Calculated properties

HSE06 gives Ti<sub>3</sub>SnO<sub>8</sub> (P2/m) an optical dielectric constant of 5.35, a min ω<sub>opt</sub>(Γ) of -65 cm-1 and a highest zone-centre vibrational frequency including the LO shift of 825 cm-1.

r2SCANh predicts that YInO<sub>3</sub> (P6<sub>3</sub>cm) has an optical dielectric constant of 3.84, a min ω<sub>opt</sub>(Γ) of 77 cm-1 and a highest zone-centre vibrational frequency including the LO shift of 664 cm-1.

HSE06, on the structure from r2SCAN gives Gd<sub>3</sub>InO<sub>6</sub> (R-3) an optical dielectric constant of 3.75.

HSE06, on the structure from r2SCAN predicts that Cr8O21 (P1) has an optical dielectric constant of 4.00.

r2SCANh gives Ruddlesden-Popper Ba<sub>2</sub>SnO<sub>4</sub> an optical dielectric constant of 3.83, a min ω<sub>opt</sub>(Γ) of 92 cm-1 and a highest zone-centre vibrational frequency including the LO shift of 677 cm-1.

r2SCANh gives BaY<sub>2</sub>(TeO<sub>3</sub>)<sub>4</sub> (P-1) an optical dielectric constant of 3.25, a min ω<sub>opt</sub>(Γ) of 16 cm-1 and a highest zone-centre vibrational frequency including the LO shift of 835 cm-1.

r2SCANh predicts that CsSrSiO<sub>3</sub>(OH) (P2<sub>1</sub>) has an optical dielectric constant of 2.63, a min ω<sub>opt</sub>(Γ) of 62 cm-1 and a highest zone-centre vibrational frequency including the LO shift of 2777 cm-1.

HSE06, on the structure from r2SCAN gives Sr<sub>5</sub>Nb<sub>3</sub>O<sub>13</sub> (P6<sub>3</sub>/m) an optical dielectric constant of 3.03.

r2SCAN predicts that CdIn<sub>3</sub>AsTe<sub>4</sub> (P1) has an optical dielectric constant of 9.09, a min ω<sub>opt</sub>(Γ) of 50 cm-1, a highest zone-centre vibrational frequency including the LO shift of 221 cm-1 and a largest principal static dielectric constant of 12.5.

HSE06 gives La<sub>3</sub>YO<sub>6</sub> (R-3) an optical dielectric constant of 3.70, a min ω<sub>opt</sub>(Γ) of 77 cm-1 and a highest zone-centre vibrational frequency including the LO shift of 573 cm-1.

r2SCAN0 predicts that Rb<sub>2</sub>HfO<sub>3</sub> (Cmcm) has an optical dielectric constant of 2.80, a min ω<sub>opt</sub>(Γ) of 15 cm-1 and a highest zone-centre vibrational frequency including the LO shift of 769 cm-1.

HSE06, on the structure from r2SCAN+U gives K<sub>2</sub>Fe<sub>2</sub>O(BO<sub>3</sub>)<sub>2</sub> (P321) an optical dielectric constant of 2.86.

r2SCAN gives Ag<sub>2</sub>HgSnS<sub>4</sub> (Pmn2<sub>1</sub>) an optical dielectric constant of 8.00.

HSE06 predicts that Ni<sub>4</sub>CoO<sub>8</sub> (C2/m) has an optical dielectric constant of 7.07, a min ω<sub>opt</sub>(Γ) of 146 cm-1, a highest zone-centre vibrational frequency including the LO shift of 729 cm-1, an average frequency of the IR-active modes of 296 cm-1 and a maximum principal refractive index n<sub>max</sub> of 3.04.

HSE06 gives LaBi<sub>7</sub>Ti<sub>6</sub>O<sub>24</sub> (P1) an optical dielectric constant of 5.52, a min ω<sub>opt</sub>(Γ) of 31 cm-1 and a highest zone-centre vibrational frequency including the LO shift of 890 cm-1.

r2SCAN predicts that ZrSnO<sub>4</sub> (Cmmm) has an optical dielectric constant of 4.32, a min ω<sub>opt</sub>(Γ) of 124 cm-1 and a highest zone-centre vibrational frequency including the LO shift of 765 cm-1.

B3LYP gives MgZnS<sub>2</sub> (Pna2<sub>1</sub>) an optical dielectric constant of 4.33, a min ω<sub>opt</sub>(Γ) of 79 cm-1 and a highest zone-centre vibrational frequency including the LO shift of 397 cm-1.

PBE0 gives monoclinic Li<sub>2</sub>ZrO<sub>3</sub> an optical dielectric constant of 3.67, a min ω<sub>opt</sub>(Γ) of 73 cm-1 and a highest zone-centre vibrational frequency including the LO shift of 821 cm-1.

r2SCAN gives Ga<sub>4</sub>TeSe<sub>3</sub> (Cm) an optical dielectric constant of 7.28.

HSE06 predicts that Aurivillius-phase SrBi2Ta2O9 (Cmc21) has an optical dielectric constant of 4.79, a min ω<sub>opt</sub>(Γ) of 36 cm-1 and a highest zone-centre vibrational frequency including the LO shift of 930 cm-1. In the lab, SrBi2Ta2O9 (Cmc21) shows an electronic permittivity of 5.3.

r2SCANh predicts that Ba<sub>4</sub>Ta<sub>2</sub>O<sub>9</sub> (P-6) has an optical dielectric constant of 3.57, a min ω<sub>opt</sub>(Γ) of 42 cm-1 and a highest zone-centre vibrational frequency including the LO shift of 825 cm-1.

r2SCANh predicts that BaNb6O16 (Amm2) has an optical dielectric constant of 5.37, a min ω<sub>opt</sub>(Γ) of -253 cm-1 and a highest zone-centre vibrational frequency including the LO shift of 964 cm-1.

r2SCANh predicts that Ga<sub>3</sub>AlO<sub>6</sub> (R-3) has an optical dielectric constant of 3.61, a min ω<sub>opt</sub>(Γ) of 146 cm-1 and a highest zone-centre vibrational frequency including the LO shift of 775 cm-1.

r2SCAN predicts that TiV<sub>2</sub>O<sub>7</sub> (Pa-3) has an optical dielectric constant of 4.86, a min ω<sub>opt</sub>(Γ) of 67 cm-1, a highest zone-centre vibrational frequency including the LO shift of 1049 cm-1 and an average frequency of the IR-active modes of 135 cm-1.